compound  case  theory  remark  ¹⁷O NMR quadrupolar coupling parameter C_Q [MHz]
amorphous InGaZnO4 with a low mass density of 5.24 g cm⁻³  O atom (bonded to 1 In and 3 Zn; to 2 In and 2 Zn without the defect; 2.95 Å from the defect) at interstitial H (charge -1; as H on metal; nearest metals Zn at 1.7 Å, Zn at 1.8 Å, Ga at 3.3 Å, In at 3.5 Å and In at 3.6 Å)  HSE06 on r2SCAN geometries  such values missed their lab check; a learned potential made the glass; usually not the lowest form at this charge; includes a lasting rearrangement of the glass  3.30